As measured, KFeF3 (Pm-3m) has a = 4.122 Å (perovskite, cubic or pseudocubic perovskite cell). cubic perovskite KFeF3 was studied in PBEsol (remark: not the ground state), where its theoretical density equals 3.699 g cm⁻³, its average nearest-neighbor distance ⟨dNN⟩ equals 2.212 Å, its unit cell dimension a equals 4.086 Å and its mean bond length between the Fe site and its 6 nearest neighbours equals 2.043 Å. Within PBEsol, the silver copper chloride AgCuCl2 in #166 (remark: doubtful: the gap is so narrow that the bands may be crossed or inverted) is found to have a calculated lowest direct band-gap energy E_dir of 0.123 eV. Within PBEsol, intermetallic CaZrMn2Co2 in #44 (-1% biaxial strain in the (001) plane) is found to have a magnetic moment per atom of 0.79 μB/atom. PtCo5Si3 in Amm2 was studied in PBEsol, where its D(E) averaged from about 0.2 eV below to about 0.2 eV above EF equals 0.962 states/eV per atom, its spin polarization around the Fermi energy equals -57.69 % and its maximum spin magnetic moment on a single atom equals 1.103 μ_B.